Simulation summary

Within ωB97M-V//ωB97X-D3(BJ), the gas-phase dissociative electron attachment e⁻ + RuH(PF3)2 → RuH(PF3)⁻ + PF3 (remark: not checked against measurements; far from the other functionals) is found to have a thermochemical reaction threshold ΔE(0 K) of 0.17 eV. Within r2SCAN + Boltzmann transport with a constant mean free path, hexagonal CaCdSn [P-62m] (r2SCAN structure) (remark: not checked against measurements) is found to have a three-axis-averaged transverse orbital Δρ/ρ(0) at Bℓ = 100 T nm (ℓ the mean free path) of 3.8 %, a three-axis-averaged transverse orbital Δρ/ρ(0) at Bℓ = 1000 T nm (ℓ the mean free path) of 140 %, a longitudinal orbital MR (three-axis average, field × mean free path = 100 T nm) of 1.2 % and a longitudinal orbital MR (three-axis average, field × mean free path = 1000 T nm) of 21 %.